Computed values

Formula & Space group & Case & Theory & Result \\
\hline
NbPd5Ag2 & Fmmm & - & r2SCAN+SOC & DOS near EF (about ±0.4 eV) 0.447 states/eV per atom \\
ScCu5 & F-43m & - & GGA-PBEsol & DOS near EF (about ±0.4 eV) 0.515 states/eV per atom \\
PtAu2Cu4 & I4/mmm & Ag substituting for Pt, 1 in 4 & GGA-PBEsol & DOS near EF (about ±0.4 eV) 0.327 states/eV per atom \\
CaPt2In7 & I4/mmm & neutral In vacancy (5-fold site), 30-atom cell & GGA-PBEsol & DOS near EF (about ±0.4 eV) 0.406 states/eV per atom \\
PdZn8 & I4/mmm & Ag dopant on a Zn site (next to 2 Pd and 10 Zn), substitution level 1/24 & TM & DOS near EF (about ±0.4 eV) 0.241 states/eV per atom \\
Pt3Ni5 & R3m & Ag dopant on a Ni site (site 3 of 5), 5% Ag substitution & r2SCAN meta-GGA & DOS near EF (about ±0.4 eV) 0.865 states/eV per atom; degree of spin polarisation around EF -61.00 %; maximum local spin moment 1.071 Bohr magnetons \\
TiAu2Al & Fm-3m & Pt substituting for Au, 1 in 16 & GGA-PBEsol & DOS near EF (about ±0.4 eV) 0.637 states/eV per atom \\
Y3Ir2In4 & P-6 & - & r2SCAN meta-GGA & DOS near EF (about ±0.4 eV) 0.534 states/eV per atom \\
Sr2Au4ZnAl3 & C222 & Pt dopant on an Au site (site 1 of 3), substitution level 1/12 & GGA-PBEsol & DOS near EF (about ±0.4 eV) 0.482 states/eV per atom \\
SnZrNb2S8 & P2/m & neutral Sn-on-Nb antisite defect (site 2 of 2), 24-atom simulation cell & SG4 & DOS near EF (about ±0.4 eV) 0.377 states/eV per atom \\
In2Sb2Se3Te3 & P1 & - & rVV10 & DOS near EF (about ±0.4 eV) 0.335 states/eV per atom \\
HfTiSi4 & Pmma & - & r2SCAN meta-GGA & DOS near EF (about ±0.4 eV) 0.255 states/eV per atom \\
Ta2CN & P-6m2 & P dopant on a C site, substitution level 1/8 & MS-B86bl & DOS near EF (about ±0.4 eV) 0.470 states/eV per atom \\
ZrMo2Se4Te2 & - & neutral Mo vacancy (next to 3 Se and 3 Te) in a sheet, 27-atom cell & r2SCAN meta-GGA & DOS near EF (about ±0.4 eV) 0.394 states/eV per atom \\
Pd5PtAl2 & I4/mmm & - & r2SCAN+rVV10 & DOS near EF (about ±0.4 eV) 0.694 states/eV per atom \\
Sc3HfC2S2 & P3m1 & P substituting for S (next to 3 Hf and 3 Sc), 1 in 8 & r2SCAN+SOC & DOS near EF (about ±0.4 eV) 0.214 states/eV per atom \\
dimolybdenum carbide & P-31m & Si dopant on a C site (site 1 of 2), substitution level 1/9 & GGA-PBEsol & DOS near EF (about ±0.4 eV) 0.593 states/eV per atom \\
IrSn2 & Fm-3m & Nb dopant on a Sn site, substitution level 1/16 & GGA-PBEsol & DOS near EF (about ±0.4 eV) 0.409 states/eV per atom \\
Hf2ZrTi5N8 & R3m & W dopant on a Ti site (site 5 of 5), 6.67% W substitution & r2SCAN+SOC & DOS near EF (about ±0.4 eV) 0.379 states/eV per atom \\
Y2Ir3Ga & R-3m & - & r2SCAN+SOC & DOS near EF (about ±0.4 eV) 0.660 states/eV per atom \\
Sc2HfS4 & Cmmm & neutral H interstitial defect, 28-atom simulation cell & vdW-DF-C09 & DOS near EF (about ±0.4 eV) 0.392 states/eV per atom \\
Ca2RuPt3Si4 & P-4m2 & - & HSE06 hybrid DFT & DOS near EF (about ±0.4 eV) 0.293 states/eV per atom \\
Ti3Nb3Ir2 & R32 & neutral Nb-on-Ir antisite defect, 32-atom simulation cell & MS-PBEl & DOS near EF (about ±0.4 eV) 0.913 states/eV per atom \\
Ti2Pt2NiCuAl2 & P-4m2 & Ga substituting for Cu, 1 in 4 & HISS & DOS near EF (about ±0.4 eV) 0.346 states/eV per atom \\